Calculated properties

We ran DFT (r2SCAN) on Ba₂ZnGe₂ (barium zinc germanide) (space group C2/m) and found that its germanium 4p occupation number per atom is 3.8 and its occupied Ge 4p band center relative to the Fermi level is -2.04 eV. When the Y-Mg-Zn compound YMg₂Zn₉ (space group R3̄m) is calculated with DFT (r2SCAN), the yttrium 4d occupation number per atom is 3.0, the occupied Y 4d band center relative to the Fermi level is -2.45 eV, the zinc 3d occupation number per atom is 10 and the occupied Zn 3d band center relative to the Fermi level is -7.92 eV. When Ca₂Rh₃Ir₂B₄ (calcium rhodium iridium boride) (space group Fmmm) is calculated with DFT (r2SCAN), the rhodium 4d occupation number per atom is 8.3, the occupied Rh 4d band center relative to the Fermi level is -2.73 eV, the iridium 5d occupation number per atom is 7.9, the occupied Ir 5d band center relative to the Fermi level is -3.81 eV, the boron 2p occupation number per atom is 2.5 and the occupied B 2p band center relative to the Fermi level is -4.00 eV. We ran DFT (r2SCAN) on Rh₄Pd₂Sn₂B (rhodium palladium tin boride) (space group I4/mmm) and found that its rhodium 4d occupation number per atom is 8.4, its occupied Rh 4d band center relative to the Fermi level is -2.42 eV, its palladium 4d occupation number per atom is 9.2, its occupied Pd 4d band center relative to the Fermi level is -3.40 eV, its tin 5s occupation number per atom is 1.4 and its occupied Sn 5s band center relative to the Fermi level is -7.92 eV. We ran DFT (r2SCAN) on MgLi₄SeO₆ (space group C2) and found that its selenium 4p occupation number per atom is 1.4, its centre of gravity of the occupied Se 4p states with respect to the top of the valence band is -5.81 eV, its oxygen 2p occupation number per atom is 5.2 and its centre of gravity of the occupied O 2p states with respect to the top of the valence band is -2.08 eV. When the Ir-Al compound Ir₄Al (space group I4/m) is calculated with DFT (r2SCAN), the iridium 5d occupation number per atom is 7.9, the occupied Ir 5d band center relative to the Fermi level is -3.70 eV, the aluminum 3p occupation number per atom is 2.3 and the occupied Al 3p band center relative to the Fermi level is -4.94 eV. When Zr₃InN (zirconium indium nitride) (space group C2/m) is calculated with DFT (r2SCAN), the zirconium 4d occupation number per atom is 2.8, the occupied Zr 4d band center relative to the Fermi level is -2.05 eV, the indium 5s occupation number per atom is 1.1, the occupied In 5s band center relative to the Fermi level is -6.05 eV, the indium 5p occupation number per atom is 2.4 and the occupied In 5p band center relative to the Fermi level is -2.34 eV. When Nb2V4Si3C3 (space group C2/c) is calculated with DFT (r2SCAN), the niobium 4d occupation number per atom is 4.2, the occupied Nb 4d band center relative to the Fermi level is -3.61 eV, the vanadium 3d occupation number per atom is 3.9, the occupied V 3d band center relative to the Fermi level is -2.87 eV, the silicon 3p occupation number per atom is 2.8 and the occupied Si 3p band center relative to the Fermi level is -4.17 eV. We ran DFT (r2SCAN) on BaPd₈As₄ (barium palladium arsenide) (space group I4/m) and found that its barium 5p occupation number per atom is 6.0, its occupied Ba 5p band center relative to the Fermi level is -14.34 eV, its palladium 4d occupation number per atom is 9.2, its occupied Pd 4d band center relative to the Fermi level is -3.32 eV, its arsenic 4s occupation number per atom is 1.6 and its occupied As 4s band center relative to the Fermi level is -11.94 eV. When Hf₃AsP₂ (space group P6₃/mmc) is calculated with DFT (r2SCAN), the hafnium 5d occupation number per atom is 3.1, the arsenic 4s occupation number per atom is 1.5, the occupied As 4s band center relative to the Fermi level is -11.94 eV, the arsenic 4p occupation number per atom is 3.8, the occupied As 4p band center relative to the Fermi level is -3.93 eV and the phosphorus 3p occupation number per atom is 3.8. We ran DFT (r2SCAN) on PdPt₂P (palladium platinum phosphide) (space group Cmcm) and found that its palladium 4d occupation number per atom is 9.2, its occupied Pd 4d band center relative to the Fermi level is -3.00 eV, its platinum 5d occupation number per atom is 8.9, its occupied Pt 5d band center relative to the Fermi level is -3.88 eV, its phosphorus 3p occupation number per atom is 3.4 and its occupied P 3p band center relative to the Fermi level is -6.45 eV. When Cu₂EuBaTe₂F₂ (space group P4mm) is calculated with DFT (r2SCAN), the barium 5p occupation number per atom is 5.9, the centre of gravity of the occupied Ba 5p states with respect to the top of the valence band is -14.38 eV, the europium 5d occupation number per atom is 0.9, the centre of gravity of the occupied Eu 5d states with respect to the top of the valence band is -5.07 eV, the europium 4f occupation number per atom is 7.0 and the centre of gravity of the occupied Eu 4f states with respect to the top of the valence band is -0.06 eV.